InGaSeTe (P-3m1), +1% biaxial strain in the (0001) plane by MACE-MPA-0+D3(BJ) (machine-learned potential) -> energy relative to the unstrained structure 1.123 meV atom⁻¹, average in-plane normal stress (+ tensile, − compressive) 0.602 GPa
In$_{3}$GaSe$_{3}$S (P3m1), +3% biaxial strain in the (0001) plane by PBE+D3(BJ) -> energy relative to the unstrained structure 11.56 meV atom⁻¹, average in-plane normal stress (+ tensile, − compressive) 2.110 GPa
TiPtSe$_{2}$Te$_{2}$ (P3m1), +1.5% biaxial strain in the (0001) plane by PBE+D3(BJ) -> energy relative to the unstrained structure 4.099 meV atom⁻¹, average in-plane normal stress (+ tensile, − compressive) 1.853 GPa
Fe$_{4}$Co$_{5}$Pt (Cmmm), +0.5% uniaxial strain along [001] by PET-OMat-S (machine-learned potential) -> energy relative to the unstrained structure 0.129 meV atom⁻¹, applied uniaxial stress (σ > 0 for tension) 0.692 GPa
CoNi$_{2}$Cu (C2/m), +2% biaxial strain in the (001) plane by EAM (force field) -> energy relative to the unstrained structure 6.346 meV atom⁻¹, average in-plane normal stress (+ tensile, − compressive) 4.293 GPa
rhombohedral Bi2Se3 (R-3m), -0.8% biaxial strain in the (0001) plane by GFN1-xTB (tight binding) -> energy relative to the unstrained structure 0.765 meV atom⁻¹, average in-plane normal stress (+ tensile, − compressive) -0.602 GPa
Pb$_{2}$ZrTiO$_{6}$ (P4mm), +2.4% biaxial strain in the (001) plane by PET-OMat-S (machine-learned potential) -> energy relative to the unstrained structure 5.093 meV atom⁻¹, average in-plane normal stress (+ tensile, − compressive) 2.815 GPa
TiSi$_{3}$O$_{8}$ (P3m1), +3% biaxial strain in the (10-10) plane by rigid-ion Morse (force field) -> energy relative to the unstrained structure 19.15 meV atom⁻¹, average in-plane normal stress (+ tensile, − compressive) 5.495 GPa
Co$_{3}$Ni$_{4}$Cu (P3m1), -3% biaxial strain in the (10-10) plane, other dimensions held by EAM (force field) -> energy relative to the unstrained structure 25.09 meV atom⁻¹, average in-plane normal stress (+ tensile, − compressive) -12.82 GPa
Ag$_{8}$Cu$_{7}$Al (P3m1), +1.5% uniaxial strain along [11-20], other dimensions held by EAM (force field) -> energy relative to the unstrained structure 1.650 meV atom⁻¹, applied uniaxial stress (σ > 0 for tension) 2.280 GPa
MnS (I-4m2), -2.25% biaxial strain in the (001) plane, other dimensions held by PET-OMat-S (machine-learned potential) (remark: doubtful) -> energy relative to the unstrained structure 8.071 meV atom⁻¹, average in-plane normal stress (+ tensile, − compressive) -2.500 GPa
CdCl$_{2}$ (R-3m), -1% uniaxial strain along [11-20] by DFT (LDA) -> energy relative to the unstrained structure 0.470 meV atom⁻¹, applied uniaxial stress (σ > 0 for tension) -0.506 GPa
MgZn (P6$_{3}$/mmc), -2% biaxial strain in the (0001) plane by CHGNet 0.3.0 (machine-learned potential) -> energy relative to the unstrained structure 2.934 meV atom⁻¹, average in-plane normal stress (+ tensile, − compressive) -1.355 GPa
WMoSeS2Te, sheet, +1.6% uniaxial strain along a shortest lattice vector by DFT-PBEsol -> energy relative to the unstrained structure 2.730 meV atom⁻¹, σ$_{2D}$ (uniaxial, tensile positive) 1.825 N/m
Cs$_{2}$Zn$_{2}$Cl$_{3}$Br$_{3}$ (P-6m2), -1.2% biaxial strain in the (10-10) plane by PET-OMat-S (machine-learned potential) -> energy relative to the unstrained structure 0.968 meV atom⁻¹, average in-plane normal stress (+ tensile, − compressive) -0.413 GPa
SrSn$_{2}$As$_{2}$ (R-3m), -0.8% biaxial strain in the (0001) plane by MACE-MPA-0 (machine-learned potential) -> energy relative to the unstrained structure 0.796 meV atom⁻¹, average in-plane normal stress (+ tensile, − compressive) -0.558 GPa
CuAu-ordered GaAlN$_{2}$, -1.5% uniaxial strain along [001] by PET-MAD-S 1.6+D3(BJ) (machine-learned potential) -> energy relative to the unstrained structure 1.261 meV atom⁻¹, applied uniaxial stress (σ > 0 for tension) -2.560 GPa
skutterudite RhSb$_{3}$, +1.2% biaxial strain in the (001) plane by revTPSS -> energy relative to the unstrained structure 4.646 meV atom⁻¹, average in-plane normal stress (+ tensile, − compressive) 2.458 GPa
HgZn$_{2}$Sn$_{3}$P$_{6}$ (P-4m2), -1.5% biaxial strain in the (001) plane by DFT-PBE -> energy relative to the unstrained structure 3.266 meV atom⁻¹, average in-plane normal stress (+ tensile, − compressive) -1.454 GPa
HfNbN2 (P-6m2), +1% uniaxial strain along [11-20] by SevenNet-0 (machine-learned potential) -> energy relative to the unstrained structure 0.702 meV atom⁻¹, applied uniaxial stress (σ > 0 for tension) 2.051 GPa
rocksalt AgCl, +1% biaxial strain in the (001) plane by PET-OMat-S (machine-learned potential) -> energy relative to the unstrained structure 0.435 meV atom⁻¹, average in-plane normal stress (+ tensile, − compressive) 0.314 GPa
Na$_{3}$ClI$_{2}$ (P-3m1), +1.5% biaxial strain in the (0001) plane by DFT (LDA) -> energy relative to the unstrained structure 1.326 meV atom⁻¹, average in-plane normal stress (+ tensile, − compressive) 0.508 GPa
HfSeTe (P2/m), +1.2% uniaxial strain along [100] by vdW-DF-cx -> energy relative to the unstrained structure 0.624 meV atom⁻¹, applied uniaxial stress (σ > 0 for tension) 0.496 GPa
ZrSiC$_{2}$ (P6$_{3}$mc), +2% biaxial strain in the (0001) plane by PET-OMat-S+D3(BJ) (machine-learned potential) -> energy relative to the unstrained structure 9.772 meV atom⁻¹, average in-plane normal stress (+ tensile, − compressive) 5.730 GPa